Simulation summary

| Compound | Symmetry | Case | Theory | Remark | Result |
|---|---|---|---|---|---|
| adatom of Au on free-standing monolayer MoS2 (2H) under 2% biaxial compression | - | - | HSE06 | such sites, shapes and spins missed their lab check | overall spin moment when the charge is +1 0.0 μ_B; minimum Au–S distance for defect charge +1 2.25 Å; height of the Au atom above the outermost atomic plane (q = +1) 2.20 Å; Bader charge of the Au atom in charge state +1 0.37 e; overall spin moment when the charge is 0 1 μ_B; minimum Au–S distance for defect charge 0 2.39 Å |
| bare Si(100), with buckled dimers (p(2×2)) | - | band of the rock of CH3 bonded to Si (the highest in wavenumber of 3 such; 3 modes per cell) at the reacting site after the step SiMe3(NMe2) → SiMe3* + NMe2*, 1.2 nm² cell | rev-vdW-DF2 | not checked against measurements; the product may have lower forms | infrared band strength per cell for out-of-plane polarisation 48 km/mol |
| monoclinic HfO2 | P21/c | As on Hf's site, net spin 1 μB at charge -2 and 0 μB at charge -3 | HSE06 | one charge is never the lowest (negative U); the same atoms are lower as another defect | offset ΔQ of the potential energy curve minima for charge states -2 and -3 3.67 amu^½ Å; largest atom displacement on changing charge state, -2/-3 0.24 Å |
| a-InZnO (In:Zn = 1:2) | - | O atom (bonded to 2 In and 2 Zn; 3.27 Å from the defect) at an O vacancy (charge 0; the missing O was bonded to 2 In and 2 Zn; nearest metals In at 1.5 Å, Zn at 1.9 Å, In at 2.6 Å, Zn at 3.0 Å and Zn at 3.0 Å) | LAK on r2SCAN geometries | such values missed their lab check; a learned potential made the glass | ¹⁷O C_Q -2.97 MHz |
| a-InGaZnO (In:Ga:Zn = 2:2:1) | - | O atom (bonded to 1 In, 1 Ga and 1 Zn; 3.74 Å from the defect) at interstitial H (charge -1; as a hydroxyl; nearest metals Ga at 2.3 Å, In at 2.7 Å, Ga at 2.9 Å, In at 2.9 Å and Ga at 2.9 Å) | r2SCAN | such values missed their lab check; a learned potential made the glass; metals trap two of the electrons, and in HSE06 such forms are almost never as stable as charge +1 | ¹⁷O C_Q 5.36 MHz; EFG asymmetry parameter η 0.22 |
| a-SiO2 with OH:Si = 1:6 (Si36O75H6 cell) | - | one H2 molecule, most stable site in a single supercell, center 3.14 Å from the nearest unperturbed host atom, shortest guest–host distance d(H–O) = 2.93 Å, static | r2SCAN+rVV10 | the glass is a bond-switching model | largest harmonic wavenumber of the guest species with the host immobilized 4350 cm⁻¹; 2nd highest harmonic eigenfrequency of the guest with the glass immobilised 220 cm⁻¹; 3rd largest harmonic wavenumber of the guest species with the host immobilized 180 cm⁻¹; guest harm. vib. freq. (4th highest, glass fixed) 160 cm⁻¹ |
| (101) surface of α-cristobalite SiO2 with a single-silanol density of 4.9 nm⁻² | - | Si atom (in C2H6NSi; bonded to H, N and C, and to O of the surface) of the adsorbed product of the step O-SiH(NMe2)2* → O-SiH(NMeCH2)* + HNMe2 (earlier: SiH(NMe2)3 binds at O-H and loses NMe2 as HNMe2), 0.61 nm⁻² coverage | PBEsol ΔSCF on r2SCAN+rVV10 geometries | not checked against measurements; the product may have lower forms | core-level Si 2p3/2 binding-energy shift (relative to Si bonded to H and 3 N in gaseous SiH(NMe2)3) 1.36 eV |
| aqueous Si-O scission with H3PO4 as the etching species (Si(OSiH3)(OH)F-OSiH3 cluster for SiO2) | - | 3 additional explicit water molecules, 1 M etchant, associative mechanism | B3LYP-D4/C-PCM | this method missed its lab check | Gibbs free energy increase at 25 °C between the two points that define the ωB97M-V barrier 52.4 kJ/mol |